Computed values

- clean ($\bar{1}$11)-oriented monoclinic ZrO$_{2}$ surface, C atom (bonded to 3 H and N; C-N 1.46 Å) of intact adsorbed Hf(NMe2)4, adsorbed at a surface density of 0.75 × 10¹⁴ per cm²: PBEsol ΔSCF on r²SCAN+rVV10 geometries (remark: not checked against measurements) core-level shift (CLS) of C 1s referenced to the C atom with 3 H and one N as nearest neighbors in an isolated Hf(NMe2)4 molecule -0.22 eV
- N–Sb pair (neutral atoms, isolated), lowest electronic state found, head-on collision, vs. center-of-mass energy: scalar-relativistic PBE0 (remark: not checked against measurements) minimum approach distance at an energy of 1 eV 1.475 Å, minimum approach distance at an energy of 3 eV 1.424 Å, minimum approach distance at an energy of 10 eV 1.310 Å, minimum approach distance at an energy of 30 eV 1.144 Å, minimum approach distance at an energy of 100 eV 0.896 Å, minimum approach distance at an energy of 300 eV 0.665 Å
- gas-phase reaction GeCl4 + H2S → GeCl3(SH) + HCl: ωB97M(2)//PBE0-D3(BJ) (remark: not checked against measurements; the barrier from the reactants' complex may be much higher) apparent enthalpy barrier of the single step at 298 K, relative to infinitely separated reactants 137.8 kJ/mol
- gas-phase dissociation Si(allyl)H3 → Si(allyl)H2 + H: B2GP-PLYP-D3(BJ)//ωB97X-D3(BJ) (remark: not checked against measurements) D_0 3.95 eV
- Si0.5Ge0.5(100)-(2×1), with one H on each dimer atom, O atom (in Cl2HMoO; bonded to Mo) of reacted MoO2Cl2 (split into Cl2HMoO (with H from the slab, on Ge) and O (on Si)), coverage 0.82 per nm²: r²SCAN ΔSCF on r²SCAN+rVV10 geometries (remark: not checked against measurements; one random arrangement of the alloy; other products may be lower) ΔBE_initial(O 1s) vs. O bonded to Mo in MoO$_{2}$Cl$_{2}$(g) 0.07 eV
- substitutional S atom in the top layer of Pd(111): RPBE on rescaled rev-vdW-DF2 geometries (remark: the same calculation in rev-vdW-DF2 missed its lab check on pure metals) substitution energy of S for Pd (S referenced to gas-phase H$_{2}$S minus H$_{2}$, Pd to solid Pd) -0.47 eV, segregation energy relative to the equivalent site 4.5 Å below the surface (negative if this site is favored) -0.93 eV
- Ru_Si in δ-Ni$_{2}$Si(100) (Ni termination, depth 3.1 Å), indexed with b < a < c: r²SCAN+rVV10 on rescaled rev-vdW-DF2 geometries (remark: the same calculation in rev-vdW-DF2 missed its lab check on pure metals; a whole plane shifted sideways, so it may depend on the slab's size; reference state: metastable, as a structure with a displaced host atom lies lower) segregation energy relative to the equivalent site 3.5 Å below the surface (negative if this site is favored) -0.13 eV
- L12 TaIr$_{3}$: PBEsol (remark: not checked against measurements) ballistic conductance per unit area across the (001) plane 0.597 ×10¹⁵ S/m², ballistic conductance per unit area across the (110) plane 0.566 ×10¹⁵ S/m², ballistic conductance per unit area across the (111) plane 0.578 ×10¹⁵ S/m², mean ballistic G/A, averaged over all planes 0.580 ×10¹⁵ S/m²
- a-Si$_{3}$N$_{4}$ with 4.3 NH$_{2}$/nm² and 4.3 NH/nm², dimethylbis(methylcyclopentadienyl)hafnium adsorbed on a full inhibitor layer of acetic acid (bound by AcOH + NH2* → C2H3O2* + NH3; 4.3 per nm²), less one molecule per cell,, at a gas pressure of 10 Pa, in a 1.16 nm² simulation cell: transition-state theory on ωB97M-V//r²SCAN+rVV10 (remark: not checked against measurements; crowded by its periodic images; one patch of a glass that a learned potential made; the slab has a lower form; with estimated vibrations) log₁₀ of the equilibrium fractional surface coverage of the undissociated molecule at 250 °C, reactions excluded -4.5
- gas-phase dissociative electron attachment e⁻ + Hdmae → (CH3)2NCH2CH2 + OH⁻, parent molecule: 2-dimethylaminoethanol: PBE0-D3(BJ)//ωB97X-D3(BJ) (remark: not checked against measurements) thermochemical threshold at 0 K 2.37 eV
- normal Si-Si bond near the interface between Si(001) and Si$_{4}$O$_{5}$N$_{2}$, 0.1 Å into the amorphous Si4O5N2 from interface 2, total charge +1, reaction: Si-H-Si → Si-Si + H on a nearby anion: HISS + transition-state theory with a kT/h prefactor (remark: one path at one site in one model; an end point may not be fully relaxed; more than one step, with one saddle converged; the products have a lower arrangement; not checked against measurements) common logarithm of the zero-point-corrected back-reaction rate in s⁻¹ at 125 °C 0.3, common logarithm of the zero-point-corrected back-reaction rate in s⁻¹ at 400 °C 5.7
- wurtzite aluminum nitride (P6$_{3}$mc), Al-site Zn (ZnAl), charge state -1, free-carrier scattering neglected, directionally averaged: r²SCAN + T-matrix and Boltzmann transport (remark: this method missed its lab check on dopants that give free carriers; the defect's scattering is probably a little low) threshold defect concentration (10% decrease in lattice thermal conductivity κ$_{lat}$, 300 K) 5e+18 cm⁻³, threshold defect concentration (50% decrease in lattice thermal conductivity κ$_{lat}$, 300 K) 9e+19 cm⁻³
- In-Zn-O in the amorphous phase (In:Zn at. ratio 1:1), O atom (neighbours Zn at 1.89 Å (which has 4 O), Zn at 1.98 Å (4 O), In at 2.04 Å (6 O), In at 2.15 Å (6 O)), defect-free, melt-quenched sample 4: r²SCAN ΔSCF (remark: not checked against measurements; a learned potential made the glass) core-electron binding energy shift ΔCEBE of O 1s from the O mean in the defect-free film 0.46 eV
- solid Ti(C4H10Se)2Cl4 (C4H10Se has SMILES CC[Se]CC), molecular solid crystallizing in P21/c, primitive cell containing 4 formula units: rev-vdW-DF2 (remark: this method missed its lab check on differences between like compounds; this functional's sublimation energies depend on the pseudopotentials) static energy of sublimation ΔE$_{sub}$, phonons and molecular vibrations excluded 136.1 kJ/mol, latent heat of sublimation at 298 K, estimated by subtracting 2RT from the static energy 131.1 kJ/mol, energy required to separate the crystal into isolated molecules frozen at their crystal geometry 143.2 kJ/mol, conformational energy change from the in-crystal to the relaxed gas-phase geometry -7.1 kJ/mol
- alpha-quartz silica, O-site F neighboring Si-site C (FO–CSi), defect charge 0, C1 point symmetry: PBEsol at r²SCAN's lattice mean C–O distance (defect C to 3 O neighbours) 1.364 Å, F-Si bond distance at the defect site 1.585 Å
- electron-attachment-induced cleavage of vapor-phase Ta(CF$_{3}$)F$_{4}$ into neutral Ta(CF$_{3}$)F$_{3}$ and the atomic fluorine anion: r²SCAN-D4//ωB97X-D3(BJ) (remark: not checked against measurements) thermochemical threshold at 0 K 2.83 eV
- clean (0001) surface of cobalt, surface Co atom (bonded to 9 Co, and to Mo of the adsorbate; level with the adsorbate-free surface's top heavy atom) beside reacted Mo(CO)6 (split into C5MoO5 (on Co) and CO (on Co)), adsorbed at a surface density of 1.19 × 10¹⁴ per cm²: r²SCAN+rVV10 (remark: other products may be lower) shortest Co-Co bond distance 2.37 Å, d$_{max}$(Co–Co) 2.61 Å, surface–adsorbate Co–Mo bond length 2.57 Å
- cubic silicon carbide (F$\bar{4}$3m), [111] tensile deformation with full transverse and shear relaxation: r2SCAN lateral strain ε$_{lat}$ parallel to [1$\bar{1}$0] at 1% axial extension -0.1 %, lateral strain ε$_{lat}$ parallel to [1$\bar{1}$0] at 2.5% axial extension -0.2 %, lateral strain ε$_{lat}$ parallel to [1$\bar{1}$0] at 5% axial extension -0.3 %, lateral strain ε$_{lat}$ parallel to [1$\bar{1}$0] at 7.5% axial extension -0.4 %, lateral strain ε$_{lat}$ parallel to [1$\bar{1}$0] at 10% axial extension -0.4 %, lateral strain ε$_{lat}$ parallel to [1$\bar{1}$0] at 12.5% axial extension -0.5 %
- MoSe$_{2}$/WSe$_{2}$/WSe$_{2}$ trilayer with AbA BaB AbA stacking (bottom to top), stacking sequence read from the bottom up, capital letters denote anions, lattice-matched by strain: optB86b-vdW (remark: not checked against measurements) unit cell length a 3.295 Å, interlayer binding energy per interface 25.32 meV/Å^2, electrostatic potential offset between vacuum plateaus (top minus bottom) 39.6 mV, out-of-plane polarization P_2D (positive upward) 0.351 pC/m
- bare Si(100), with buckled dimers (p(2×2)), one impact of a neutral 5 eV H atom, incident along the normal, on a line that passes 1.79 Å from Si at the top and 0.84 Å from Si 1.4 Å below the top, slab at 0 K, depths below the host's highest atom, negative above it: r²SCAN molecular dynamics (remark: the total energy wasn't well conserved; one trajectory, not a mean) slab kinetic energy at 0.3 fs 0.00 eV, slab kinetic energy at 2.3 fs 0.00 eV, slab kinetic energy at 4.2 fs 0.00 eV, slab kinetic energy at 6.1 fs 0.01 eV, slab kinetic energy at 7.9 fs 0.02 eV, slab kinetic energy at 9.8 fs 0.04 eV
- Mo(110) with one Mo atom 2.1 Å below the surface replaced by C, relaxed C position: off-site: RPBE on rescaled rev-vdW-DF2 geometries (remark: the same calculation in rev-vdW-DF2 missed its lab check on pure metals; a host atom moved far off its site) formation energy of substitutional C at the Mo site with respect to CH$_{4}$(g) − 2 H$_{2}$(g) and Mo(s) 3.45 eV, segregation energy relative to the equivalent site 4.4 Å below the surface (negative if this site is favored) -0.51 eV
- H-containing amorphous SiBCN (8 at.% H, simulated as Si$_{28}$B$_{24}$N$_{54}$C$_{8}$H$_{10}$), reaction B-N + HF → B-F + H-N of one molecule with one B-N bond, scission of one typical 1.46 Å bond, first shell of attacked B: 3 N, of departing N: 1 B + 2 Si, N-centered angles involving this bond 81° and 83°: PBE0-D3(BJ) on r²SCAN+rVV10 geometries (remark: barely checked against measurements; the glass is a bond-switching model; this glass's gap and easiest reactions may be those of defects; probably about 0.2 eV too low, to judge by coupled cluster on molecules; the highest of 2 saddles; next to no barrier is left with zero-point energy; a higher saddle may lie on the way) barrier height from the molecule's lowest-energy configuration adjacent to the bond 0.03 eV
- 2H-phase MoSe$_{2}$ (P63/mmc) with 3.12% V-for-Mo substitution (dopant concentration 5.0×10²⁰ cm⁻³), layered crystal in bulk form, neutral dopant superlattice, r2SCAN+rVV10 cell parameters of the undoped host, SOC excluded: r²SCAN on r²SCAN+rVV10 geometries (remark: not checked against measurements) rigid-band Fermi energy measured downward from the valence band edge of the dopant-free host at matched hole density 0.240 eV, density of states at the Fermi energy for a rigid-band model of the pristine host with equal hole density 3.3e+21 per eV per cm³
- Ni substituting for one Rh atom 4.5 Å beneath the stepped Rh(211) surface: BEEF-vdW on rescaled rev-vdW-DF2 geometries (remark: the same calculation in rev-vdW-DF2 missed its lab check on pure metals) substitutional incorporation energy of Ni from its ferromagnetic elemental solid, with the displaced Rh placed in solid Rh 0.21 eV